MgAu3Ga (Pmmn, orthorhombic) / r²SCAN / resistivity times mean free path along worst axis: 13.6 ×10⁻¹⁶ Ω m²
ordered ScHf0.5Ti0.5N2 (P2/m, monoclinic) / r²SCAN / resistivity times mean free path along worst axis: 11.7 ×10⁻¹⁶ Ω m²